Cs2Na3LiBiAs (space group Pm) by PET-OMat-S (machine-learned potential) => V/N 36.9 Å3/atom